Calculated properties

trigonal Pb2HgF6 in #159, gap: HSE06, wavelength: 589, thickness: 500 / PBEsol with independent particles and HSE06's gap / spread of the onset of absorption between polarisations 0.10 eV / absorption coefficient at 589 nm 0.00 per μm / electronic permittivity by independent particles 3.70 / Abbe number 29.3
Rb2TeSe4 in C2/m, gap: G0W0, wavelength: 589, thickness: 500 / r²SCAN+rVV10 with independent particles and G0W0's gap / spread of the onset of absorption between polarisations 0.27 eV / absorption coefficient at 589 nm 1.42 per μm / limiting solar efficiency of a film 500 nm thick 19.1 % / electronic permittivity by independent particles 7.15
rocksalt strontium monotelluride in #225, gap: own, wavelength: 450, thickness: 500 / r²SCAN with independent particles and r²SCAN's gap / spread of the onset of absorption between polarisations 0.00 eV / absorption coefficient at 450 nm 0.00 per μm / limiting solar efficiency of a film 500 nm thick 4.0 % / electronic permittivity by independent particles 5.60
triclinic Bi2Si2O7 in #2, gap: HSE06, wavelength: 589, thickness: 500 / r²SCAN with independent particles and HSE06's gap / spread of the onset of absorption between polarisations 0.34 eV / absorption coefficient at 589 nm 0.00 per μm / electronic permittivity by independent particles 3.85 / Abbe number 33.1
monoclinic K2HfS3 in #12, gap: HSE06, wavelength: 589, thickness: 500 / r²SCAN with independent particles and HSE06's gap / spread of the onset of absorption between polarisations 0.05 eV / absorption coefficient at 589 nm 0.00 per μm / electronic permittivity by independent particles 4.92 / Abbe number 12.0
monoclinic HfSe2S in #11, gap: HSE06, wavelength: 589, thickness: 500 / r²SCAN+rVV10 with independent particles and HSE06's gap / spread of the onset of absorption between polarisations 0.44 eV / absorption coefficient at 589 nm 5.85 per μm / limiting solar efficiency of a film 500 nm thick 19.1 % / electronic permittivity by independent particles 9.50
monoclinic AgPdMoCl6 in #12, gap: HSE06, wavelength: 589, thickness: 500 / r²SCAN+U+rVV10 with independent particles and HSE06's gap / spread of the onset of absorption between polarisations 0.03 eV / absorption coefficient at 589 nm 9.82 per μm / limiting solar efficiency of a film 500 nm thick 20.1 % / electronic permittivity by independent particles 5.75
La2SeS2 in Pnma, gap: G0W0, wavelength: 589, thickness: 500 / r²SCAN with independent particles and G0W0's gap / spread of the onset of absorption between polarisations 0.37 eV / absorption coefficient at 589 nm 0.03 per μm / limiting solar efficiency of a film 500 nm thick 9.1 % / electronic permittivity by independent particles 6.67
monoclinic Al2Te3 (dialuminum tritelluride) in #9, gap: HSE06, wavelength: 589, thickness: 500 / r²SCAN+rVV10 with independent particles and HSE06's gap / spread of the onset of absorption between polarisations 0.25 eV / absorption coefficient at 589 nm 0.00 per μm / limiting solar efficiency of a film 500 nm thick 14.3 % / electronic permittivity by independent particles 7.33
orthorhombic CaSc2O4 (calcium scandium oxide) in #63, gap: HSE06, wavelength: 589, thickness: 500 / r²SCAN with independent particles and HSE06's gap / spread of the onset of absorption between polarisations 0.53 eV / absorption coefficient at 589 nm 0.00 per μm / electronic permittivity by independent particles 3.89 / Abbe number 39.4
chalcopyrite zinc silicon diphosphide, gap: HSE06, wavelength: 589, thickness: 500 / r²SCAN with independent particles and HSE06's gap / spread of the onset of absorption between polarisations 0.08 eV / absorption coefficient at 589 nm 0.00 per μm / limiting solar efficiency of a film 500 nm thick 3.8 % / electronic permittivity by independent particles 9.04 [experiment: electronic permittivity = 9.6 (in the basal plane)]
anti-Ruddlesden–Popper Ca4As2O in I4/mmm, gap: HSE06, wavelength: 589, thickness: 500 / r²SCAN with independent particles and HSE06's gap / spread of the onset of absorption between polarisations 0.51 eV / absorption coefficient at 589 nm 0.00 per μm / limiting solar efficiency of a film 500 nm thick 15.6 % / electronic permittivity by independent particles 6.74
monoclinic Sr2NiH4 in #15, gap: HSE06, wavelength: 480, thickness: 500 / r²SCAN with independent particles and HSE06's gap / spread of the onset of absorption between polarisations 0.21 eV / absorption coefficient at 480 nm 19.87 per μm / limiting solar efficiency of a film 500 nm thick 24.1 % / electronic permittivity by independent particles 5.44
monoclinic ZnIn2S4 (zinc thioindate) in #7, gap: HSE06, wavelength: 589, thickness: 500 / r²SCAN+rVV10 with independent particles and HSE06's gap / spread of the onset of absorption between polarisations 0.09 eV / absorption coefficient at 589 nm 0.00 per μm / limiting solar efficiency of a film 500 nm thick 8.0 % / electronic permittivity by independent particles 5.54 [experiment: ZnIn2S4 (layered): electronic permittivity = 6 (in the basal plane, 300 K, infrared)]
orthorhombic LaRhO3 (lanthanum rhodium oxide) in #62, gap: HSE06, wavelength: 589, thickness: 500 / r²SCAN with independent particles and HSE06's gap / spread of the onset of absorption between polarisations 0.09 eV / absorption coefficient at 589 nm 0.00 per μm / limiting solar efficiency of a film 500 nm thick 14.8 % / electronic permittivity by independent particles 7.44